Calculated properties

phonons alone in r2SCAN, at 300 K run on Zr8C3O2 (No. 166), spin-orbit: if heavy finished: phonon contribution to the electrical resistivity at room temperature = 28.53 μΩ·cm, electron MFP at room temperature (r²SCAN, incl. SOC correction if any) = 6.4 nm